Simulation summary

formula & space group & theory & heat of formation [eV per atom] \\
\hline
rhombohedral ZrSn2Se6 & #148 & r2SCAN+D3(BJ) & -0.75 \\